Computed values

(10-10) beta-polonium surface, 6.9 Å film by r2SCAN meta-GGA → mean density of states in a window of roughly ±0.2 eV centred on EF 0.419 states/eV per atom
hexagonal HfAuZn4 (space group P6/mmm) by PET-MAD-S 1.6 (machine-learned potential) → volume per atom 16 A^3/atom
monoclinic Zr2Co3Si5 (space group C2/c), neutral Co_{Si} defect (site 2 of 3), 40-atom cell by HSE06 hybrid DFT → mean density of states in a window of roughly ±0.4 eV centred on EF 0.237 states/eV per atom, spin polarization ratio near the Fermi energy -4.04 %, net spin magnetization integrated over the cell 4.981 Bohr magnetons, highest spin moment of any atom 1.907 Bohr magnetons
monoclinic Li2SrCaMg2Si2N6 (space group C2) by PET-MAD-S 1.6 (machine-learned potential) → bulk modulus 106 GPa
(100) monoclinic Al5P2As3 surface (space group C2), 8.8 Å film by r2SCAN+D4 → VBM depth below vacuum 5.1 eV
hexagonal Mg4IrPtAl2 (space group P-6m2), Ag_{Pt} defect, 1 in 4 by HSE12 → mean density of states in a window of roughly ±0.4 eV centred on EF 0.319 states/eV per atom
hexagonal Zr3MnAl3Si2 (space group P-62m), neutral V_{Zr} defect, 27-atom cell by DFT (PBEsol) → mean density of states in a window of roughly ±0.4 eV centred on EF 0.560 states/eV per atom, spin polarization ratio near the Fermi energy -8.81 %, net spin magnetization integrated over the cell 1.113 Bohr magnetons, highest spin moment of any atom 1.557 Bohr magnetons
LiSrBi (space group Pnma), (100) surface, 4.0 Å film by HSEsol → VBM depth below vacuum 3.0 eV